First-principles data

Formula & Symmetry & Case & Method & Remark & Result \\
\hline
Sr2Rh & - & (111) film, about 8 Å thick & MS-B86bl & - & density of states N(E) averaged over approximately E$_F$ ± 0.2 eV 1.003 states/eV per atom \\
Ru$_2$Ir$_2$Co(11$\bar{2}$0) surface & R3m & 6.7 Å thin film & PBEsol & - & density of states N(E) averaged over approximately E$_F$ ± 0.2 eV 1.356 states/eV per atom; spin polarisation near the Fermi level -5.48 %; largest atomic spin magnetic moment 1.653 μ_B \\
SrRhCoAs2 & I-4m2 & (100) surface, 5.9 Å film & r²SCAN & - & density of states N(E) averaged over approximately E$_F$ ± 0.2 eV 0.651 states/eV per atom \\
MgRuGa(100) surface & Amm2 & 14.7 Å thin film & HISS & - & density of states N(E) averaged over approximately E$_F$ ± 0.2 eV 0.270 states/eV per atom \\
MgScAu$_2$(110) surface & Fm$\bar{3}$m & 11.7 Å thin film & PBEsol & doubtful & density of states N(E) averaged over approximately E$_F$ ± 0.2 eV 0.552 states/eV per atom \\
Pd$_2$Te$_3$ & - & (10-10) film, thickness ≈ 11 Å & optPBE-vdW & doubtful & density of states N(E) averaged over approximately E$_F$ ± 0.2 eV 0.344 states/eV per atom \\
TaPt(101) surface & P4/mmm & 18.4 Å thin film & r2SCAN+SOC & - & density of states N(E) averaged over approximately E$_F$ ± 0.2 eV 0.653 states/eV per atom \\
InAu7Ge2 & I4/mmm & (100) surface, 4.3 Å film & PBEsol & - & density of states N(E) averaged over approximately E$_F$ ± 0.2 eV 0.291 states/eV per atom \\